Be(IO3)2 in C2/c
functional: r²SCAN+rVV10
calculated bandgap energy: 3.94 eV

rhombohedral Sc₄Ru₂CuIn in R-3m, no. 166
functional: r2SCAN
Vzz at the Cu nucleus: 0.88 ×10²¹ V/m²
electric field gradient asymmetry η at the copper nucleus: 0.00
Cu NQCC (absolute value): 4.69 MHz
highest-frequency Cu NQR line: 2.35 MHz
Vzz at the In nucleus: -1.19 ×10²¹ V/m²
electric field gradient asymmetry η at the indium nucleus: 0.00

Ba2MnInSe5 in Cmc21
functional: r²SCAN+rVV10
NN Mn–Se separation: 2.40 angstrom
NN In–Se separation: 2.63 angstrom
NN Ba–Se separation: 3.23 angstrom

orthorhombic LaCuAu₃ in Cmcm, no. 63
functional: r2SCAN
ρλ figure of merit along the worst transport axis: 18.4 ×10⁻¹⁶ Ω m²

tetragonal NiIr₂Cu in P4mm, no. 99
functional: r2SCAN
unscreened intraband plasma energy: 4.90 eV
minimum Drude plasma frequency over polarization directions: 4.64 eV
−ε1/ε2 at 633 nm: 0.65
solar energy absorption of an opaque layer: 26 %
visible light transmittance of a 10 nm film: 13 %
energy width ΔE of the hyperbolic window: 0.00 eV

Rb2CrI6 in Fm-3m
functional: r²SCAN+U+rVV10
NN Cr–I separation: 2.73 angstrom
NN Rb–I separation: 3.95 angstrom

monoclinic Ti₈GaSb₂ in C2/m, no. 12
functional: r2SCAN
number of electrons in occupied 5s states per Sb atom: 1.5
occupied Sb 5s band centre relative to EF: -10.40 eV
number of electrons in occupied 5p states per Sb atom: 3.8
occupied Sb 5p band centre relative to EF: -3.80 eV

monoclinic BaPdNpS₃ in P2₁/m, no. 11
functional: r2SCAN
density of states at the Fermi level: 0.36 per eV per atom

tetragonal EuRu₂Ge₂ in I4/mmm, no. 139
functional: r2SCAN
ρλ figure of merit along the worst transport axis: 20.1 ×10⁻¹⁶ Ω m²
spin polarisation of the current: -6 %

tetragonal CuMgPdF₆ in P4₂nm, no. 102
functional: r²SCAN+U
cell volume per atom: 12.0 A^3/atom

Ca2Sc4As3O2 in I4/mmm
functional: r2SCAN
formation energy from the elements: -2.08 eV per atom

monoclinic Al₂VS₄ in C2/m, no. 12
functional: r2SCAN
me* (DOS): 1.4 m_0
Nc at 300 K: 4.2e+19 cm^-3
energy difference from the first conduction band to the next with the same spin: 0.11 eV
effective mass of a hole (m*h): 1.8 m_0
hole density-of-states effective mass: 2.7 m_0
effective DOS Nv (T = 300 K): 1.1e+20 cm^-3

orthorhombic TlBeScS₃ in Cmcm, no. 63
functional: r2SCAN
Vzz at the Sc nucleus: 1.94 ×10²¹ V/m²
electric field gradient asymmetry η at the scandium nucleus: 0.19
Sc NQCC (absolute value): 10.3 MHz
highest-frequency Sc NQR line: 2.21 MHz

orthorhombic V₆Mn₅Co in Immm, no. 71
functional: r2SCAN
number of electrons in occupied 3d states per V atom: 3.9
occupied V 3d band centre relative to EF: -2.08 eV
number of electrons in occupied 3d states per Mn atom: 5.8
occupied Mn 3d band centre relative to EF: -2.52 eV
number of electrons in occupied 3d states per Co atom: 7.8
occupied Co 3d band centre relative to EF: -2.36 eV

hexagonal CsBaHg₄ in P6/mmm, no. 191
functional: r2SCAN
R at λ = 450 nm: 34 %
R at λ = 550 nm: 46 %
R at λ = 633 nm: 46 %
R at λ = 650 nm: 46 %

hexagonal Ca₅As₃ in P6₃/mcm, no. 193
functional: r²SCAN+rVV10
formation energy from the elements: -1.32 eV per atom